At the HSE06 on r²SCAN geometries level, an O atom (bonded to 2 Ga and 1 Zn; 2.86 Å from the defect) at an O vacancy (charge +2; the missing O was bonded to 2 Ga and 2 Zn; nearest metals Ga at 2.0 Å, Zn at 2.4 Å, Ga at 2.8 Å, Zn at 2.9 Å and Zn at 3.3 Å) in amorphous In-Ga-Zn oxide (In:Ga:Zn = 1:4:1) (remark: such values missed their lab check; a learned potential made the glass) shows a C_Q(¹⁷O) of 6.28 MHz.
According to LAK on r²SCAN geometries, an O atom (bonded to 1 In, 1 Ga and 2 Zn; 3.01 Å from the defect) at interstitial H (charge +1; as a hydroxyl; nearest metals In at 2.4 Å, Zn at 2.4 Å, Zn at 2.5 Å, Zn at 2.6 Å and Zn at 2.7 Å) in amorphous multicomponent oxide with In, Ga and Zn cations in a mole ratio of 2:1:3 (remark: such values missed their lab check; a learned potential made the glass) has a C_Q(¹⁷O) of 2.19 MHz.
According to LAK on r²SCAN geometries, an O atom (bonded to 3 In and 1 Zn; 3.86 Å from the defect) at interstitial H (charge -1; as a hydroxyl; nearest metals In at 2.4 Å, Zn at 2.5 Å, Zn at 2.5 Å, In at 2.6 Å and Zn at 3.4 Å) in amorphous indium-zinc oxide (1:2 In:Zn) (remark: such values missed their lab check; a learned potential made the glass; it may ionize in a larger cell; metals trap two of the electrons, and in HSE06 such forms are almost never as stable as charge +1) has a C_Q(¹⁷O) of -1.23 MHz.
According to HSE06 on r²SCAN geometries, an O atom (bonded to 1 In, 1 Ga and 1 Zn; 3.12 Å from the defect) at interstitial H (charge -1; as a hydroxyl; nearest metals Zn at 2.5 Å, In at 2.8 Å, In at 3.0 Å, In at 3.1 Å and Zn at 3.2 Å) in amorphous In-Ga-Zn oxide (In:Ga:Zn = 2:1:2) (remark: such values missed their lab check; a learned potential made the glass; metals trap two of the electrons, and in HSE06 such forms are almost never as stable as charge +1) has a C_Q(¹⁷O) of 4.78 MHz.
According to HSE06 on r²SCAN geometries, an O atom (bonded to 4 In; 3.43 Å from the defect) at interstitial H (charge -1; as a hydroxyl; nearest metals In at 2.6 Å, In at 2.7 Å, In at 2.7 Å, In at 2.8 Å and In at 2.9 Å) in amorphous multicomponent oxide with In, Ga and Zn cations in a mole ratio of 2:3:1 (remark: such values missed their lab check; a learned potential made the glass; it may ionize in a larger cell; metals trap two of the electrons, and in HSE06 such forms are almost never as stable as charge +1; includes a lasting rearrangement of the glass) has a C_Q(¹⁷O) of -1.68 MHz.
According to LAK on r²SCAN geometries, an O atom (bonded to 2 Ga and 1 Zn; 3.68 Å from the defect) at an O vacancy holding one H (charge -1; as H on metal; the missing O was bonded to 2 Ga and 2 Zn; nearest metals Zn at 1.6 Å, Ga at 1.8 Å, Ga at 2.1 Å, Zn at 2.2 Å and Ga at 3.2 Å) in amorphous gallium-zinc oxide (5:1 Ga:Zn) (remark: such values missed their lab check; a learned potential made the glass; metals trap two of the electrons) has a C_Q(¹⁷O) of 5.01 MHz.
According to HSE06 on r²SCAN geometries, an O atom (bonded to 2 In and 2 Zn; 3.40 Å from the defect) at an O vacancy with one H 2.2 Å away (charge -1; as H on metal; the missing O was bonded to 2 In and 1 Zn; the metals nearest to the vacant site are Zn at 1.7 Å, In at 1.7 Å, In at 1.9 Å, Zn at 3.1 Å and Zn at 3.5 Å) in amorphous In-Zn oxide (In:Zn = 1:1) (remark: such values missed their lab check; a learned potential made the glass; it may ionize in a larger cell; metals trap two of the electrons, and in HSE06 such forms are almost never as stable as charge +1) has a C_Q(¹⁷O) of -2.36 MHz.
At the LAK on r²SCAN geometries level, an O atom (bonded to 3 In and 1 Zn; 3.87 Å from the defect) at interstitial H (charge -1; as H on metal; nearest metals In at 1.8 Å, Zn at 1.9 Å, In at 2.8 Å, Zn at 2.9 Å and In at 2.9 Å) in amorphous indium-zinc oxide (5:1 In:Zn) (remark: such values missed their lab check; a learned potential made the glass; usually not the lowest form at this charge) shows a C_Q(¹⁷O) of 1.53 MHz.
According to HSE06 on r²SCAN geometries, an O atom (bonded to 2 In and 1 Ga; to 3 In and 1 Ga without the defect; 3.86 Å from the defect) at an O vacancy (charge 0; the missing O was bonded to 3 In; nearest metals In at 1.9 Å, In at 1.9 Å, In at 2.5 Å, In at 3.0 Å and Ga at 3.4 Å) in amorphous In-Ga-Zn oxide (In:Ga:Zn = 3:2:1) (remark: such values missed their lab check; a learned potential made the glass) has a C_Q(¹⁷O) of 6.18 MHz.
According to r2SCAN, an O atom (bonded to 1 In, 2 Ga and 1 Zn at 1.90 to 2.23 Å) in amorphous multicomponent oxide with In, Ga and Zn cations in a mole ratio of 1:2:1 (quenched sample no. 5, free of defects) (remark: such values missed their lab check; a learned potential made the glass) has a C_Q(¹⁷O) of 2.36 MHz and a quadrupolar asymmetry parameter η$_Q$ of 0.84.
According to r2SCAN, an O atom (bonded to 4 In at 2.17 to 2.37 Å) in amorphous form of In$_2$O$_3$ (quenched sample no. 5, free of defects) (remark: such values missed their lab check; a learned potential made the glass) has a C_Q(¹⁷O) of -2.82 MHz and a quadrupolar asymmetry parameter η$_Q$ of 0.47.
At the HSE06 on r²SCAN geometries level, an O atom (bonded to 3 Ga at 1.82 to 1.94 Å) in amorphous indium-gallium oxide (1:5 In:Ga) (quenched sample no. 6, free of defects) (remark: such values missed their lab check; a learned potential made the glass) shows a C_Q(¹⁷O) of 6.15 MHz.
At the LAK on r²SCAN geometries level, an O atom (bonded to 2 Ga and 1 Zn; 3.09 Å from the defect) at interstitial H (charge -1; as H on metal; nearest metals Ga at 1.6 Å, Ga at 2.4 Å, Zn at 3.0 Å, Zn at 3.2 Å and Zn at 3.3 Å) in amorphous gallium-zinc oxide (1:2 Ga:Zn) (remark: such values missed their lab check; a learned potential made the glass; usually not the lowest form at this charge; includes a lasting rearrangement of the glass) shows a C_Q(¹⁷O) of 5.49 MHz.
According to r2SCAN, an O atom (bonded to 3 In; 2.58 Å from the defect) at interstitial H (charge -1; as H on metal; nearest metals In at 1.9 Å, In at 2.0 Å, In at 2.7 Å, In at 2.9 Å and In at 3.5 Å) in amorphous multicomponent oxide with In, Ga and Zn cations in a mole ratio of 4:1:1 (remark: such values missed their lab check; a learned potential made the glass; usually not the lowest form at this charge) has a C_Q(¹⁷O) of 5.44 MHz and a quadrupolar asymmetry parameter η$_Q$ of 0.19.
At the HSE06 on r²SCAN geometries level, an O atom (bonded to 3 Ga; 3.16 Å from the defect) at an O vacancy (charge +2; the missing O was bonded to 2 Ga; nearest metals Ga at 2.5 Å, Ga at 2.9 Å, Ga at 3.2 Å, Ga at 3.4 Å and Ga at 3.6 Å) in amorphous form of Ga$_2$O$_3$ (remark: such values missed their lab check; a learned potential made the glass; includes a lasting rearrangement of the glass) shows a C_Q(¹⁷O) of 7.14 MHz.
According to r2SCAN, an O atom (bonded to 1 In, 1 Ga and 1 Zn; 2.41 Å from the defect) at an O vacancy with one H 2.2 Å away (charge -1; as H on metal; the missing O was bonded to 4 In; the metals nearest to the vacant site are In at 1.8 Å, In at 2.0 Å, In at 2.4 Å, In at 2.6 Å and In at 3.7 Å) in amorphous multicomponent oxide with In, Ga and Zn cations in a mole ratio of 3:1:1 (remark: such values missed their lab check; a learned potential made the glass; it may ionize in a larger cell; metals trap two of the electrons, and in HSE06 such forms are almost never as stable as charge +1; the sign means little, as η is near 1) has a C_Q(¹⁷O) of -4.87 MHz and a quadrupolar asymmetry parameter η$_Q$ of 0.95.
At the HSE06 on r²SCAN geometries level, an O atom (bonded to 1 Ga and 2 Zn at 1.90 to 1.91 Å) in amorphous gallium-zinc oxide (2:1 Ga:Zn) (quenched sample no. 6, free of defects) (remark: such values missed their lab check; a learned potential made the glass) shows a C_Q(¹⁷O) of 5.77 MHz.
According to HSE06 on r²SCAN geometries, an O atom (bonded to 4 Zn at 1.91 to 1.98 Å) in amorphous Ga-Zn oxide (Ga:Zn = 1:5) (defect-free, quenched sample 6) (remark: such values missed their lab check; a learned potential made the glass) has a C_Q(¹⁷O) of 0.99 MHz.
According to HSE06 on r²SCAN geometries, an O atom (bonded to 3 In; 2.65 Å from the defect) at an O vacancy holding one H (charge +1; as H on metal; the missing O was bonded to 4 In; nearest metals In at 1.9 Å, In at 2.4 Å, In at 2.4 Å, In at 2.8 Å and Zn at 3.5 Å) in amorphous indium-zinc oxide (2:1 In:Zn) (remark: such values missed their lab check; a learned potential made the glass) has a C_Q(¹⁷O) of 4.54 MHz.
At the LAK on r²SCAN geometries level, an O atom (bonded to 1 In and 3 Zn; 2.98 Å from the defect) at interstitial H (charge +1; as a hydroxyl; nearest metals Zn at 2.4 Å, In at 2.5 Å, In at 2.6 Å, In at 2.7 Å and In at 3.0 Å) in amorphous multicomponent oxide with In, Ga and Zn cations in a mole ratio of 5:1:6 (remark: such values missed their lab check; a learned potential made the glass; the structure isn't a minimum in HSE06) shows a C_Q(¹⁷O) of -1.03 MHz.
At the r2SCAN level, an O atom (bonded to 3 Ga; 2.49 Å from the defect) at interstitial H (charge -1; as H on metal; nearest metals In at 1.8 Å, In at 2.2 Å, In at 2.5 Å, Ga at 3.0 Å and Ga at 3.2 Å) in amorphous In-Ga oxide (In:Ga = 1:1) (remark: such values missed their lab check; a learned potential made the glass; usually not the lowest form at this charge) shows a C_Q(¹⁷O) of 6.14 MHz and a quadrupolar asymmetry parameter η$_Q$ of 0.36.
According to LAK on r²SCAN geometries, an O atom (bonded to 4 Zn; 2.91 Å from the defect) at an O vacancy holding two H (charge 0; as two H on metals; the missing O was bonded to 1 Ga and 3 Zn; nearest metals Ga at 1.6 Å, Zn at 2.1 Å, Zn at 2.2 Å, Zn at 2.7 Å and Zn at 3.4 Å) in amorphous In-Ga-Zn oxide (In:Ga:Zn = 1:3:6) (remark: such values missed their lab check; a learned potential made the glass) has a C_Q(¹⁷O) of -1.25 MHz.
At the HSE06 on r²SCAN geometries level, an O atom (bonded to 1 In and 2 Ga; 2.95 Å from the defect) at an O vacancy (charge +2; the missing O was bonded to 2 In and 1 Ga; nearest metals Ga at 2.3 Å, In at 2.5 Å, Zn at 2.6 Å, In at 2.9 Å and Zn at 3.2 Å) in amorphous InGaZnO4 (cooled at 3 K/ps) (remark: such values missed their lab check; a learned potential made the glass; includes a lasting rearrangement of the glass) shows a C_Q(¹⁷O) of 5.30 MHz.
According to r2SCAN, an O atom (bonded to 2 In, 1 Ga and 1 Zn; 3.33 Å from the defect) at interstitial H (charge +1; as a hydroxyl; nearest metals Zn at 2.4 Å, In at 2.5 Å, Zn at 2.7 Å, In at 2.8 Å and Ga at 2.8 Å) in amorphous In-Ga-Zn oxide (In:Ga:Zn = 3:1:2) (remark: such values missed their lab check; a learned potential made the glass; the sign means little, as η is near 1) has a C_Q(¹⁷O) of -1.06 MHz and a quadrupolar asymmetry parameter η$_Q$ of 0.90.
At the r2SCAN level, an O atom (bonded to 2 In and 1 Ga at 1.91 to 2.16 Å) in amorphous indium-gallium oxide (1:2 In:Ga) (quenched sample no. 5, free of defects) (remark: such values missed their lab check; a learned potential made the glass) shows a C_Q(¹⁷O) of 5.89 MHz and a quadrupolar asymmetry parameter η$_Q$ of 0.45.
At the HSE06 on r²SCAN geometries level, an O atom (bonded to 4 Zn; 3.87 Å from the defect) at interstitial H (charge -1; as a hydroxyl; nearest metals Zn at 2.2 Å, Zn at 2.3 Å, Zn at 2.4 Å, Zn at 2.4 Å and Zn at 2.5 Å) in amorphous indium-zinc oxide (1:5 In:Zn) (remark: such values missed their lab check; a learned potential made the glass; metals trap two of the electrons, and in HSE06 such forms are almost never as stable as charge +1; includes a lasting rearrangement of the glass) shows a C_Q(¹⁷O) of 1.46 MHz.
According to HSE06 on r²SCAN geometries, an O atom (bonded to 3 In; 2.11 Å from the defect) at an O vacancy (charge +2; the missing O was bonded to 2 In and 1 Zn; nearest metals Zn at 1.7 Å, In at 2.5 Å, In at 2.6 Å, In at 3.4 Å and In at 3.5 Å) in amorphous In-Ga-Zn oxide (In:Ga:Zn = 10:1:1) (remark: such values missed their lab check; a learned potential made the glass) has a C_Q(¹⁷O) of -3.43 MHz.
At the HSE06 on r²SCAN geometries level, an O atom (bonded to 3 In; 3.45 Å from the defect) at interstitial H (charge +1; as a hydroxyl; nearest metals Zn at 2.6 Å, In at 2.7 Å, In at 3.0 Å, In at 3.0 Å and In at 3.0 Å) in amorphous In-Ga-Zn oxide (In:Ga:Zn = 2:1:1) (remark: such values missed their lab check; a learned potential made the glass; includes a lasting rearrangement of the glass) shows a C_Q(¹⁷O) of 5.27 MHz.
At the LAK on r²SCAN geometries level, an O atom (bonded to 4 In; 3.42 Å from the defect) at interstitial H (charge -1; as a hydroxyl; nearest metals In at 2.5 Å, In at 2.7 Å, In at 2.7 Å, In at 2.7 Å and In at 2.8 Å) in amorphous In-Ga oxide (In:Ga = 2:1) (remark: such values missed their lab check; a learned potential made the glass; metals trap two of the electrons, and in HSE06 such forms are almost never as stable as charge +1; includes a lasting rearrangement of the glass) shows a C_Q(¹⁷O) of 2.24 MHz.
According to r2SCAN, an O atom (bonded to 2 In and 2 Zn at 1.93 to 2.52 Å) in amorphous multicomponent oxide with In, Ga and Zn cations in a mole ratio of 1:1:4 (quenched sample no. 6, free of defects) (remark: such values missed their lab check; a learned potential made the glass) has a C_Q(¹⁷O) of 2.17 MHz and a quadrupolar asymmetry parameter η$_Q$ of 0.28.